Calculations on orthorhombic AlYC (space group Cmcm) with anisotropic Eliashberg theory in PBEsol yield an anisotropic Eliashberg T_c of 0.0 K.
Calculations on tetragonal Zr3LiP4 (space group I4/mmm) with anisotropic Eliashberg theory in PBEsol yield an anisotropic Eliashberg T_c of 0.2 K.
Calculations on cubic BiPbZr6 (space group Pm-3) with anisotropic Eliashberg theory in PBEsol yield an anisotropic Eliashberg T_c of 10.9 K.
Calculations on antiperovskite SnSc3C with anisotropic Eliashberg theory in PBEsol yield an anisotropic Eliashberg T_c of 0.0 K.